Simulation summary

Al₄CaO₈Sr [Imm2, no. 44] was studied in AFQMC on cohesion (against r²SCAN), where its change in cohesive energy on going from DFT to auxiliary-field QMC equals -0.04 eV/atom.
Be₂CaN₂ [I4/mcm, no. 140] was studied in AFQMC on cohesion (against r²SCAN), where its change in cohesive energy on going from DFT to auxiliary-field QMC equals -0.16 eV/atom.
BeCdN₄Si₂ [I4̄, no. 82] was studied in AFQMC on cohesion (against r²SCAN), where its change in cohesive energy on going from DFT to auxiliary-field QMC equals 0.05 eV/atom.
Within AFQMC on cohesion (against r²SCAN), Al₂CaN₆Si₂Sr [P1, no. 1] is found to have a change in cohesive energy on going from DFT to auxiliary-field QMC of 0.00 eV/atom.
RbNaCdO2 [C2/m] was studied in AFQMC on cohesion (against r²SCAN), where its change in cohesive energy on going from DFT to auxiliary-field QMC equals -0.01 eV/atom.
GePN3 [Cc] was studied in AFQMC on cohesion (against r²SCAN), where its change in cohesive energy on going from DFT to auxiliary-field QMC equals 0.07 eV/atom.
AlBaN₇O₂Si₅ [P1, no. 1] was studied in AFQMC on cohesion (against r²SCAN), where its change in cohesive energy on going from DFT to auxiliary-field QMC equals 0.03 eV/atom.
Within AFQMC on cohesion (against r²SCAN), AsF₆NaRb₂ [Fm3̄m, no. 225] is found to have a change in cohesive energy on going from DFT to auxiliary-field QMC of 0.00 eV/atom.
HgWO4 [C2/c] was studied in AFQMC on cohesion (against r²SCAN), where its change in cohesive energy on going from DFT to auxiliary-field QMC equals 0.05 eV/atom.
NiAs-type barium oxide was studied in AFQMC on cohesion (against r²SCAN+rVV10), where its change in cohesive energy on going from DFT to auxiliary-field QMC equals -0.28 eV/atom.
AlNOZn [Pmc2₁, no. 26] was studied in AFQMC on cohesion (against r²SCAN), where its change in cohesive energy on going from DFT to auxiliary-field QMC equals 0.00 eV/atom.
Within AFQMC on cohesion (against r²SCAN), BaTe₂Tl₂ [R3̄m, no. 166] is found to have a change in cohesive energy on going from DFT to auxiliary-field QMC of 0.05 eV/atom.